Calculated properties

* tetragonal PdNiCu4 [P4/mmm], (110) facet, 9.4 Å slab: PBEsol surface energy 1.93 J/m2
* tetragonal ordered Cd0.5Hg0.5Te [I-42d], (110) facet, 9.2 Å slab: BLYP (remark: doubtful: it includes the strain energy of another functional's geometry) surface energy 0.10 J/m2